Simulation summary

Calculations on chlorine substituting for bromine (2-fold site) in PbTlBr<sub>3</sub> in Cmcm, No. 63 (1 out of 18) with DFT-HSE06 yield an energy of substitution of -0.2 eV.
Calculations on germanium substituting for gallium (site 3 of 3) in Ga<sub>8</sub>AgMg<sub>2</sub> in Cmmm, No. 65 (1 out of 24) with DFT-r2SCAN yield an energy of substitution of 0.4 eV.
Calculations on silicon substituting for boron in Ga<sub>2</sub>In<sub>2</sub>BAs<sub>5</sub> in I-4m2, No. 119 (1 out of 5) with DFT-r2SCAN (remark: doubtful) yield an energy of substitution of -1.4 eV.
Calculations on iodine substituting for bromine in Sr<sub>3</sub>AsClBr<sub>2</sub> in P4/mmm, No. 123 (1 out of 8) with DFT-PBEsol yield an energy of substitution of 0.7 eV.
Calculations on bismuth substituting for silicon (next to 6 Ti) in Ti<sub>5</sub>WC<sub>4</sub>Si<sub>2</sub> in P3m1, No. 156 (1 out of 8) with DFT-PBEsol yield an energy of substitution of 1.3 eV.
With DFT-r2SCAN, we obtain for bismuth substituting for antimony (site 3 of 5) in Ga<sub>4</sub>In<sub>2</sub>AsSb<sub>5</sub> in P3m1, No. 156 (1 out of 15) an energy of substitution of 0.5 eV.
Calculations on molybdenum substituting for platinum (next to 5 Se and 1 Te) in ordered TiPtSe<sub>3.5</sub>Te<sub>0.5</sub> in Pm, No. 6 (1 out of 4) with r2SCAN+rVV10 yield an energy of substitution of 0.5 eV.
Calculations on tungsten substituting for zirconium in Pd<sub>7</sub>ZrAs<sub>2</sub> in I4/mmm, No. 139 (1 out of 5) with DFT-PBEsol yield an energy of substitution of 3.8 eV.